Within HSE06 on r2SCAN geometries, F-43m SiGe containing 8.7×10²⁰ cm⁻³ of P_Ge defects (3.7% of Ge sites) (ordered alloy, periodic array of neutral dopants, at the undoped r2SCAN lattice, no spin-orbit coupling) (remark: not checked against measurements; the Fermi level is uncertain) is found to have a Fermi energy EF above the conduction-band minimum (CBM) of 0.259 eV. A C atom (bonded to 2 H and 2 C) of intact adsorbed Si(nPr)Cl3 on bare Mo(110) (coverage 0.89 per nm²) was studied in PBEsol ΔSCF on r2SCAN+rVV10 geometries (remark: its lab check passed, but had no case like this; at best metastable, as a reacted form is lower), where its C 1s core-level binding energy (CLBE, Fermi-level reference, aligned to one measured peak) equals 285.25 eV. Within optB88-vdW//r2SCAN+rVV10, the reaction O-H* + MoO2Cl2 → O-MoO2Cl* + HCl at a full inhibitor layer of 3-hexyne (bound by hexyne + H* → C6H11*; 2.5 per nm²) on OH-terminated amorphous HfO₂ (6.7 OH nm⁻²) (1.19 nm² cell) (remark: not checked against measurements; one patch of a glass that a learned potential made) is found to have a net reaction energy with reactants and products at infinite separation of 0.25 eV. Within r2SCAN, a Zn atom (bonded to 4 O at 1.93 to 2.03 Å) in amorphous phase of In-Ga-Zn-O with 1:1:2 cation stoichiometry (defect-free, quenched sample 1) (remark: such values missed their lab check; a learned potential made the glass) is found to have a ⁶⁷Zn quadrupole coupling constant (C_Q) of 13.7 MHz and a quadrupolar asymmetry parameter ηQ of 0.59. Within HSE06 (relaxed in HSE06), an O vacancy holding two H in amorphous In-Ga oxide (In:Ga = 1:5) (remark: a learned potential made the glass; not checked against measurements; the RPA puts such levels lower in energy) is found to have a σ[ε(+2/0)], site-to-site of 0.25 eV and a standard deviation of the (+2/0) charge transition level over sites, after any downhill hop in each charge state of 0.27 eV. the gas-phase reaction B(NH2)3 → B(NH2)2 + NH2 was studied in PBE0-D3(BJ) (remark: not checked against measurements), where its BDE at 298 K equals 504.5 kJ/mol and its entropy change of the reaction at 298 K and 1 bar equals 145 J/(mol K). An In atom (bonded to 6 O; 3.03 Å from the defect) at interstitial H (charge -1; as a hydroxyl; nearest metals Ga at 2.6 Å, Zn at 2.6 Å, Zn at 2.7 Å, In at 3.0 Å and Ga at 3.2 Å) in InGaZnO₄ (amorphous) was studied in LAK on r2SCAN geometries (remark: such values missed their lab check, which had only other elements; a learned potential made the glass; it may ionize in a larger cell; metals trap two of the electrons, and in HSE06 such forms are almost never as stable as charge +1; includes a lasting rearrangement of the glass; the sign means little, as η is near 1), where its ¹¹⁵In nuclear quadrupole coupling constant (C_Q) equals -180 MHz. Within PBE0-D3(BJ), the gas-phase reaction GaCl2(NiPr2) → GaHCl2 + iPrN=CMe2 is found to have an imaginary frequency of the transition state (absolute value) of 753 cm-1, a C-H distance of the breaking bond at the TS of 1.623 Å, a Ga-N distance of the breaking bond at the TS of 1.949 Å and a dTS(Ga-H), forming bond of 1.687 Å. Within HSE06 on r2SCAN+rVV10 geometries, Al/Ta co-substituted Hf₀.₅Zr₀.₅O₂ (monoclinic, P21/c) with cation fractions of 6.25% and 6.25%, respectively (stress-free, one quasi-random Hf14Zr14Al2Ta2O64 cell) (remark: not checked against measurements) is found to have a calculated Eg (counting any defect levels) of 5.1 eV. the gas-phase activation of HCl by Ir(Me-amd)(CO)₂ to give the oxidative addition product IrH(Me-amd)Cl(CO)₂ (Me-amd: N,N'-dimethylacetamidinate) was studied in ωB97M-V//ωB97X-D3(BJ) (remark: this method missed its lab check on activation energies), where its activation enthalpy at 298 K relative to the separated reactants on the singlet surface equals 47.9 kJ/mol. H⁺ fragment ion production via e⁻ + GeH₂(SiH₃) → GeH(SiH₃) + H⁺ + 2e⁻ in the gas phase was studied in PBE0-D3(BJ)//ωB97X-D3(BJ) (remark: not checked against measurements), where its thermochemical threshold at 0 K equals 16.19 eV. Within r2SCAN + spin-orbit coupling + a Boltzmann size-effect model, InIrLi₂ (F4̄3m, No. 216) (averaged over orientations, single crystal with fully diffuse surfaces) (remark: not checked against measurements; its bulk resistivity comes from a calculation that missed its lab check) is found to have a line resistivity at 295 K (5 nm CD, aspect ratio 1) of 32.0 μΩ-cm, a line resistivity at 295 K (10 nm CD, aspect ratio 1) of 20.5 μΩ-cm, a line resistivity at 295 K (20 nm CD, aspect ratio 1) of 14.7 μΩ-cm and a line resistivity at 295 K (50 nm CD, aspect ratio 1) of 11.2 μΩ-cm.